{"formula": "HCOOH* → HCO* + OH* on C2H5-precovered Ru(0001) (4.9 C2H5/nm²)", "case": "supercell area of 1.02 nm²", "xc": "harmonic transition-state theory on RPBE//rev-vdW-DF2", "remark": "the layer has a lower arrangement that the search missed; the search may have missed a lower arrangement of the layer", "log10 of the reverse rate coefficient in s⁻¹ per surface site at 300 °C, for unit coverages of the reacting species": 6.0}